First-principles data

ZrB2 (10-11) deposited on CoSb3 (110) by r2SCAN+rVV10 (remark: this method failed a lab check: work of separation) → ideal work of separation (W_sep) 1.98 J m-2
InGaO3 (0001) deposited on Sr3P4 (100) by r2SCAN+rVV10 → ideal work of separation (W_sep) 1.45 J m-2, interface dipole potential 2.43 eV
Nb in contact with AlGaSb2 (001) by r2SCAN with HSE06 band edges (remark: this method failed a lab check: a barrier's change between two contacts on one III–V crystal; this method failed a lab check: a barrier's change between two nitrides or other such compounds on Si or Ge) → Schottky barrier height for electrons 0.60 eV, Schottky barrier height for holes 0.25 eV
Sr2NiSi (R3m) by r2SCAN+rVV10 → E_hull 59 meV/atom, atomization energy per atom 3.77 eV/atom, total DOS at the Fermi energy 0.82 per eV per atom, unenhanced Sommerfeld coefficient γ 7.76 mJ/(mol K²), crystal density 3.64 g/cm3